Calculated properties

SevenNet-0 (machine-learned potential) gives Hf4GaP (I422) an energy of formation of -0.69 eV per atom.

HSE06 predicts that Mg2Sc2Si2O (I4/mmm) (remark: doubtful: it includes the strain energy of another functional's geometry) has an energy of formation of -1.11 eV per atom.

r2SCAN-L gives Co2NiCdN (P4/mmm) an energy of formation of -0.02 eV per atom.

PBEsol gives Ti2SiGe (Pmmm) an energy of formation of -0.57 eV per atom.

PET-OMat-S (machine-learned potential) gives C2GeSi5 (P3m1) an energy of formation of 0.28 eV per atom.

SCAN+rVV10 gives Na2CuPS4 (I-4) an energy of formation of -0.85 eV per atom.

PET-OMat-S+D3(BJ) (machine-learned potential) gives InSbS3 (Cmc21) an energy of formation of -0.49 eV per atom.

SCAN gives GaAl3As2BiSb (Cm) (remark: doubtful: it includes the strain energy of another functional's geometry) an energy of formation of -0.27 eV per atom.

PBEsol predicts that TiRhCuSn (F-43m) has an energy of formation of -0.48 eV per atom.

r2SCAN gives MgHg2Zn3Te6 (P3m1) an energy of formation of -0.49 eV per atom.

r2SCAN+rVV10 gives MnCo2Ga3 (P4/mmm) an energy of formation of -0.21 eV per atom.

r2SCAN+rVV10 predicts that ReWS2Se2 (Cm) has an energy of formation of -0.55 eV per atom.

LDA gives Cd2Hg2STe3 (P3m1) an energy of formation of -0.27 eV per atom.

PBEsol gives Sr2Ca2Mg2AsP3 (Cm) an energy of formation of -1.10 eV per atom.

PBEsol gives SrAl2Se4 (Cccm) an energy of formation of -1.25 eV per atom.

PET-MAD-S 1.6 (machine-learned potential) predicts that SnSSe (I212121) has an energy of formation of -0.41 eV per atom.

PBEsol predicts that CuTiP2 (P4/nmm) has an energy of formation of -0.71 eV per atom.

HSE06 gives Cs3Ga3Sb2AsH3 (R3) an energy of formation of -0.40 eV per atom.

optB86b-vdW gives Pt5Sn (P-62m) an energy of formation of -0.21 eV per atom.

PET-MAD-S 1.6+D3(BJ) (machine-learned potential) gives Mg2Al2S2Se3 (P-3m1) an energy of formation of -1.37 eV per atom.

PET-MAD-S 1.6 (machine-learned potential) gives MgPb2SnTe4 (P2/m) an energy of formation of -0.56 eV per atom.

OFR2 gives Ba2Cd2Au4ZnAg (C222) an energy of formation of -0.49 eV per atom.

MACE-MPA-0 (machine-learned potential) predicts that Sc4Ti2MgZnN2 (I4/mmm) has an energy of formation of -0.85 eV per atom.

WC gives chalcopyrite zinc tin phosphide (I-42d) an energy of formation of -0.17 eV per atom. Experimentally, ZnSnP2 (I-42d) has a formation enthalpy of -86.6 kJ/mol, or -0.224 eV/atom.